DFT results

Compound & System & Method & Remark & Result \\
\hline
fragmentation of gaseous CH$_{2}$FCF$_{3}$ into CF$_{3}$ and CH$_{2}$F⁻ upon electron capture & parent molecule: 1,1,1,2-tetrafluoroethane & r2SCAN-D4//ωB97X-D3(BJ) & not checked against measurements & thermodynamic energy threshold E$_{thr}$ at 0 K 3.80 eV \\
interstitial carbon in the asymmetric (2 $\bar{3}$ 5)/($\bar{1}$ 0 $\bar{1}$) boundary with 104° misorientation in MnP-structured NiSi & site ranked 1 of 147 by stability with a machine-learned interatomic potential (1 = most stable), 0.79 solute atoms/nm² & PBEsol + Landauer transport & the same calculation in r2SCAN missed its lab check on pure metals' clean boundaries; may depend on the cell's size; may not be converged & additional specific resistance due to the solute 0.010 fΩ m²; RA 1.86 fΩ m²; mean reflection coefficient for electrons arriving from the (2 $\bar{3}$ 5) grain 51.2 %; mean reflection coefficient for electrons arriving from the ($\bar{1}$ 0 $\bar{1}$) grain 54.9 %; specific Landauer conductance (per unit area) 0.2848 ×10¹⁵ S/m² \\